Calculated properties

HSE06 hybrid DFT gives Fe2Pd4CuPt in Cmmm a density of electronic states g(E) within roughly 0.4 eV on either side of the Fermi level of 0.354 states/eV per atom, a DOS spin polarization near E_F of -30.05 %, a largest normal-mode wavenumber at the simulation cell's Brillouin-zone center of 236.6 cm-1, a maximum spin magnetic moment on a single atom of 3.811 Bohr magnetons and an excess enthalpy over a mechanical mixture of I4/mmm FePd₂Cu and I4/mmm FePd₂Pt of 1.690 meV per atom.
HISS predicts that Ir₆Zn₃ZrAl₂ in Immm ((100) in-plane biaxial strain of -0.75%) has a density of electronic states g(E) within roughly 0.4 eV on either side of the Fermi level of 0.160 states/eV per atom, a strain energy of 2.394 meV per atom and an average of the two in-plane principal stresses (tension taken as positive) of -3.779 GPa.
r2SCAN+SOC gives Ti3GaB in Cmcm a density of electronic states g(E) within roughly 0.4 eV on either side of the Fermi level of 0.710 states/eV per atom.
r2SCAN meta-GGA predicts that TiVMoCo in Imm2 has a density of electronic states g(E) within roughly 0.4 eV on either side of the Fermi level of 0.729 states/eV per atom.